Al1 In1 Se4 Zn1 (I-4, No. 82) by r²SCAN, of the electrons alone, at long wavelengths → birefringence 0.006, refractive index 2.482
Ag2 S1 (Cmcm, No. 63) by HSEsol, of the electrons alone, at long wavelengths → birefringence 0.255, refractive index 2.698; vs observed: Ag2 S1 (P21/c): refractive index = 3.55 (at 589 nm, only one index listed)
Ag2 Se1 Si1 Te2 (Cmc2<sub>1</sub>, No. 36) by r²SCAN, of the electrons alone, at long wavelengths → birefringence 0.251, refractive index 3.116
CaHf15O31 (P1) by r²SCAN, of the electrons alone, at long wavelengths → birefringence 0.066, refractive index 2.103
K1 La2 Nb1 O6 (C2/m, No. 12) by HSE06, of the electrons alone, at long wavelengths → birefringence 0.036, refractive index 1.911
Al1 Co2 Na3 O6 (C2/m, No. 12) by r²SCAN+U, of the electrons alone, at long wavelengths → birefringence 0.393, refractive index 2.026
Cl1 Li1 O3 S1 (C2/m, No. 12) by r²SCANh, of the electrons alone, at long wavelengths → birefringence 0.093, refractive index 1.464
Ge1 Na2 O4 Zn1 (Pc, No. 7) by r²SCAN, of the electrons alone, at long wavelengths → birefringence 0.025, refractive index 1.696